Calculated properties

We ran DFT-r2SCAN on an O atom (bonded to 3 In and 1 Ga; 3.24 Å from the defect) at an O vacancy (charge 0; the missing O was bonded to 3 In and 1 Zn; nearest metals Zn at 1.6 Å, In at 1.6 Å, In at 2.3 Å, In at 2.5 Å and Ga at 3.6 Å) in amorphous InGaZnO4 (remark: such values missed their lab check; a learned potential made the glass) and found that its quadrupole coupling C_Q of ¹⁷O is 1.79 MHz and its field-gradient asymmetry η is 0.80.